Computed values

3R-InSe; PET-MAD-S 1.6+D3(BJ) (machine-learned potential); lowest optical phonon frequency at Γ (imaginary shown as negative) 36.45 cm-1
B2NP (P3m1, No. 156); PBEsol; E_f -0.34 eV atom⁻¹
GeGa2S4 (R-3m, No. 166); LDA; E_f -0.62 eV atom⁻¹
ferroelectric LiNbO3 (R3c); PBEsol; ε_s 38.6; vs experiment: static permittivity 28 (single crystal, along polar axis)
Sc2Zn2S5 (P-3m1, No. 164); PBE+D3(BJ); volumetric mass density 3.803 g/cm^3; average nearest-neighbor distance ⟨d_NN⟩ 2.494 angstrom; a-axis length 3.635 angstrom; length of lattice vector c 14.54 angstrom; mean bond length between the Sc site and its 3 nearest neighbours 2.449 angstrom
SnPTe3 (P21/c, No. 14); PBE; atomic volume 32.4 Å3/atom
AlLaSi (I41md, No. 109), +2.4% (001) biaxial strain; LDA (remark: doubtful); strain energy 11.20 meV per atom
Sc3Ga3WO12 (R3); PBE (remark: doubtful); m_e* 3.21 m₀
ordered AlSe0.75S0.25 (P3m1, No. 156); PBE+D3(BJ); lowest optical phonon frequency at Γ (imaginary shown as negative) 22.91 cm-1
InGaO3 (R3c, No. 161); GW (G0W0 from PBE); calculated smallest valence-to-conduction band gap at the same k-point 3.175 eV; vs experiment: InGaO3 (β-Ga2O3 type, C2/m): band gap 3.3 eV (approximate)
Rb2P3 (Fmmm, No. 69), lattice fixed to that of Rb2As3; HSE06; calculated band gap E_g 1.44 eV
ordered AlP0.25As0.75 (Pmm2, No. 25), -2.4% (001) biaxial strain; GFN1-xTB (tight binding); atomic volume 21.1 Å3/atom